Simulation summary

HCN on the θ-CuAl2(101) surface terminated by Al and Cu
functional: r²SCAN+rVV10//rev-vdW-DF2
remark: the same calculation in rev-vdW-DF2 missed its lab check on binding energies
Gibbs free energy change on adsorption (harmonic) at 200 °C and 10 Pa: -0.30 eV
Gibbs free energy change on adsorption (harmonic) at 300 °C and 10 Pa: -0.04 eV
Gibbs free energy change on adsorption (harmonic) at 400 °C and 10 Pa: 0.22 eV

Al(N(CH3)2)Cl2 adsorbed on Al-terminated NiAl(100)
functional: RPBE//rev-vdW-DF2
remark: the same calculation in rev-vdW-DF2 missed its lab check on binding energies
Gibbs free energy change on adsorption (harmonic) at 200 °C and 10 Pa: -0.44 eV
Gibbs free energy change on adsorption (harmonic) at 300 °C and 10 Pa: -0.15 eV
Gibbs free energy change on adsorption (harmonic) at 400 °C and 10 Pa: 0.14 eV

SiF3CH3 adsorbed on Si-terminated Mo5Si3(110)
functional: optB88-vdW//rev-vdW-DF2
remark: the same calculation in rev-vdW-DF2 missed its lab check on binding energies
Gibbs free energy change on adsorption (harmonic) at 200 °C and 10 Pa: 0.73 eV
Gibbs free energy change on adsorption (harmonic) at 300 °C and 10 Pa: 0.95 eV
Gibbs free energy change on adsorption (harmonic) at 400 °C and 10 Pa: 1.17 eV

SiCl3I–MoSi2(110) adsorption system (tetragonal substrate, molybdenum/silicon surface termination)
functional: rev-vdW-DF2
remark: this method missed its lab check on binding energies
Gibbs free energy change on adsorption (harmonic) at 200 °C and 10 Pa: -1.02 eV
Gibbs free energy change on adsorption (harmonic) at 300 °C and 10 Pa: -0.77 eV
Gibbs free energy change on adsorption (harmonic) at 400 °C and 10 Pa: -0.52 eV

H2 on Al/Ru-terminated RuAl(110)
functional: r²SCAN+rVV10//rev-vdW-DF2
remark: the same calculation in rev-vdW-DF2 missed its lab check on binding energies; the slab's lower magnetic state isn't used
Gibbs free energy change on adsorption (harmonic) at 200 °C and 10 Pa: 0.00 eV
Gibbs free energy change on adsorption (harmonic) at 300 °C and 10 Pa: 0.19 eV
Gibbs free energy change on adsorption (harmonic) at 400 °C and 10 Pa: 0.38 eV

AlClI2 adspecies on the Al termination of Ni2Al3(10-11)
functional: optB88-vdW//rev-vdW-DF2
remark: the same calculation in rev-vdW-DF2 missed its lab check on binding energies
Gibbs free energy change on adsorption (harmonic) at 200 °C and 10 Pa: -1.59 eV
Gibbs free energy change on adsorption (harmonic) at 300 °C and 10 Pa: -1.33 eV
Gibbs free energy change on adsorption (harmonic) at 400 °C and 10 Pa: -1.06 eV

CH2NH adsorbed on Al-terminated D023-ZrAl3(110)
functional: optB88-vdW//rev-vdW-DF2
remark: the same calculation in rev-vdW-DF2 missed its lab check on binding energies
Gibbs free energy change on adsorption (harmonic) at 200 °C and 10 Pa: -0.50 eV
Gibbs free energy change on adsorption (harmonic) at 300 °C and 10 Pa: -0.22 eV
Gibbs free energy change on adsorption (harmonic) at 400 °C and 10 Pa: 0.04 eV

Al(CH3CH(CH2)CH3)Cl2 adsorbed on Al/Cu-terminated η2-CuAl(001) (axes b < c < a)
functional: r²SCAN+rVV10//rev-vdW-DF2
remark: the same calculation in rev-vdW-DF2 missed its lab check on binding energies
Gibbs free energy change on adsorption (harmonic) at 200 °C and 10 Pa: -1.00 eV
Gibbs free energy change on adsorption (harmonic) at 300 °C and 10 Pa: -0.71 eV
Gibbs free energy change on adsorption (harmonic) at 400 °C and 10 Pa: -0.43 eV

CH2CHCCH on the Si/Ti-terminated C54 TiSi2(131) surface (a < b < c setting)
functional: optB88-vdW//rev-vdW-DF2
remark: the same calculation in rev-vdW-DF2 missed its lab check on binding energies
Gibbs free energy change on adsorption (harmonic) at 200 °C and 10 Pa: -1.99 eV
Gibbs free energy change on adsorption (harmonic) at 300 °C and 10 Pa: -1.68 eV
Gibbs free energy change on adsorption (harmonic) at 400 °C and 10 Pa: -1.39 eV